DFT results

At the r²SCAN level, Cd2Ge2AsP2Sb (space group C2) shows a mean distance from the Ge site to its 4 nearest neighbours of 2.447 Å.
According to r²SCAN, Zn2Ge2Bi3As (space group C2, no. 5) has a mean distance from the Ge site to its 4 nearest neighbours of 2.686 Å.
At the r2SCAN+D3(BJ) level, germanium ditelluride (space group P2_1/c, no. 14) shows a mean distance from the Ge site to its 4 nearest neighbours of 2.604 Å.
According to r²SCAN, BaBeGeO4 (space group Cm) has a mean distance from the Ge site to its 4 nearest neighbours of 1.748 Å.